| formula | symmetry | theory | metalens zone efficiency at 633 nm [%] |
|---|---|---|---|
| Cd3Ga2Si2As2P2S4 | Pc | Meep, on r2SCAN with the gap of HSE06 | 80 |